Calculations on a Ga vacancy near the interface of Al2O3 on Ga-terminated GaAs(001) (6.1 Å into the GaAs from interface 1, the upper cation-terminated (001) face of GaAs against Al2O3, at a site bonded to 4 As) with HISS (remark: one site in one model; a metastable level in HSE06; not converged with the cell's size; a broken-symmetry spin state; the same calculation in HSE06 missed its lab check) yield a transition level above valence band of GaAs (-1/-2) of 0.40 eV.

Calculations on V_As near the interface of coherently strained Al₀.₂₅Ga₀.₇₅As on GaAs(001) (5.0 Å into the Al0.25Ga0.75As from interface 1, at a site bonded to 1 Al + 3 Ga) with TASK (remark: one site in one model; a metastable level in HSE06; the defect moves or rebonds away from this site; includes a wider rearrangement of the stack; not converged with the cell's size; the same calculation in HSE06 missed its lab check) yield a transition level above valence band of GaAs (-2/-3) of 0.75 eV.

With HSE06, we obtain for an As vacancy near the interface of HfO2 on Ga-terminated GaAs(001) (4.7 Å into the GaAs from interface 1, the upper cation-terminated (001) face of GaAs against HfO2, at a site bonded to 4 Ga) (remark: one site in one model; the defect moves or rebonds away from this site; not converged with the cell's size; this method missed its lab check) a transition level above valence band of GaAs (-1/-3) of 1.04 eV, a transition level below conduction band of GaAs (-1/-3) of 0.21 eV, a transition level above valence band of amorphous HfO2 (-1/-3) of 3.20 eV and a transition level below conduction band of amorphous HfO2 (-1/-3) of 2.35 eV.